{"compound": "organosilicate glass (SiCOH) with one methyl group to three Si (modelled as Si30C10O55H30)", "system": "one He atom", "method": "transition-state theory on r2SCAN+rVV10", "remark": "not checked against measurements; the glass is a bond-switching model; uncertain by an order of magnitude or more; a real film may be far more permeable; in some cells the top is approximate, as no saddle converged, or what the saddle joins is unconfirmed", "log10 of the permeability coefficient in mol/(m·s·Pa) at infinite dilution and 25 °C, median over 5 simulation cells": -14.9, "log10 of the permeability coefficient in mol/(m·s·Pa) at infinite dilution and 200 °C, median over 5 simulation cells": -14.1, "log10 of the permeability coefficient in mol/(m·s·Pa) at infinite dilution and 400 °C, median over 5 simulation cells": -13.6}
{"compound": "a-InGaZnO (In:Ga:Zn = 5:1:6)", "system": "O atom (of a hydroxyl; neighbours Zn at 1.94 Å (which has 4 O), Zn at 2.22 Å (5 O), In at 2.26 Å (6 O); H at 0.991 Å; 0.99 Å from the defect) at interstitial H (charge +1; as a hydroxyl; nearest metals Zn at 2.2 Å, Zn at 2.3 Å, Zn at 2.4 Å, In at 2.8 Å and In at 2.9 Å), broadening of 1 eV, energy axis shifted so the ZnO peak matches experiment", "method": "LAK with a full core hole on r2SCAN geometries", "remark": "such values missed their lab check; a learned potential made the glass", "oxygen K-edge XAS onset (0.25 Mb cross-section threshold) [eV]": 533.51, "center of gravity of the O K-edge absorption from 528 to 548 eV [eV]": 539.35, "O K-edge XAS peak position (1st of 2 peaks) [eV]": 538.3, "O K-edge XAS peak position (peak 2 of 2) [eV]": 544.0}
{"compound": "a-InGaZnO (In:Ga:Zn = 10:1:1)", "system": "In atom (bonded to 6 O at 2.14 to 2.36 Å), no defects, quench #3", "method": "LAK on r2SCAN geometries", "remark": "such values missed their lab check, which had only other elements; a learned potential made the glass", "¹¹⁵In C_Q [MHz]": -153}
{"compound": "CH3F/C54-TiSi2(001), clean surface", "system": "undissociated, 0.64 molecules/nm²", "method": "RPBE", "remark": "the thin slab distorts; the surface is metastable, as it has a lower form", "shortest bond length between an F atom of the adsorbate and an Ti atom of the surface [Å]": 2.37}
{"compound": "wurtzite AlN with Zr on 6.25% of the cation sites and compensating vacancies on 2.08% of the cation sites", "system": "stress-free, one quasi-random Al44Zr3N48 cell, single domain", "method": "r2SCAN+rVV10", "remark": "this method missed its lab check", "d33 [pm/V]": 8.7, "d31 [pm/V]": -3.1, "d15 [pm/V]": -2.5, "effective thin-film piezoelectric constant d33,f, clamped in plane, along c [pm/V]": 6.53}
{"compound": "TiN (100), bare", "system": "TiCl4 adsorbed on a full inhibitor layer of bis(dimethylamino)dimethylsilane (bound by SiMe2(NMe2)2 → SiC4H12N* + C2H6N*; 1.1 per nm²), less one molecule per cell,, 1.78 nm² supercell", "method": "transition-state theory on optB88-vdW//r2SCAN+rVV10", "remark": "not checked against measurements; its electronic state is in doubt; with estimated vibrations", "Arrhenius activation energy of molecular desorption at 250 °C [eV]": 4.11, "log10 of the molecular desorption rate constant in s⁻¹ at 150 °C": -30.8, "log10 of the molecular desorption rate constant in s⁻¹ at 250 °C": -21.4, "log10 of the molecular desorption rate constant in s⁻¹ at 350 °C": -15.1}
{"compound": "yttrium-doped wurtzite GaN (8.33% of cation sites)", "system": "(0001) film, -1% epitaxial strain, one Ga44Y4N48 SQS supercell, single-domain state", "method": "LDA", "remark": "not checked against measurements", "second-order elastic constant C11 [GPa]": 336, "second-order elastic constant C12 [GPa]": 151, "second-order elastic constant C13 [GPa]": 119, "second-order elastic constant C33 [GPa]": 353, "second-order elastic constant C44 [GPa]": 82}
{"compound": "amorphous In-Ga-Zn oxide (In:Ga:Zn = 2:1:2)", "system": "In atom (bonded to 5 O at 2.04 to 2.40 Å), defect-free, quenched sample 4", "method": "r2SCAN with semicore states", "remark": "such values missed their lab check, which had only other elements; a learned potential made the glass", "¹¹⁵In C_Q [MHz]": 275}
{"compound": "InGaZnO4", "space_group": "P2/m", "system": "W on In's site, with its cations ordered, on the In site with 6 O neighbours at a mean 2.19 Å, net spin 1 μB at charge +2 and 2 μB at charge +1", "method": "HSE06", "remark": "such barriers missed their lab check, and real ones can be far lower", "electron capture barrier Eb (classical, CCD, initial charge state q = +2) [eV]": 0.08, "ΔEb for hole capture, q = +1 (classical, from potential energy curves along the configuration coordinate) [eV]": 0.94}
{"compound": "Ce-doped antipolar orthorhombic Pbca HfO2 with 6.25% of the cation sites occupied by Ce", "system": "epitaxial constraint: polar phase (001), biaxial strain 0%, orientation of lowest energy for this phase, 1 SQS, Hf30Ce2O64", "method": "r2SCAN+rVV10", "volume per cation site [Å^3]": 33.31, "mean in-plane stress (tensile positive) [GPa]": -0.6}
{"compound": "amorphous Al2O3 with 7.2 F atoms/nm²", "system": "C atom (bonded to 3 H and Si; one of 3 alike) of intact adsorbed SiMe3Cl, areal coverage of 0.90 per square nanometer", "method": "r2SCAN+rVV10", "remark": "one small patch, and a learned potential made the glass; the surface is metastable, as it has a lower form", "d(C–H) [Å]": 1.09, "d(C–Si) [Å]": 1.84, "vertical distance above the highest heavy atom of the adsorbate-free surface [Å]": 0.9}
{"compound": "formation of SiH3* and HI* from SiH4* and I* on the silicon-terminated TiSi(210) surface (indexed with b < c < a)", "method": "RPBE//rev-vdW-DF2", "remark": "not checked against measurements", "energy of reaction with all species adsorbed separately [eV]": 0.96}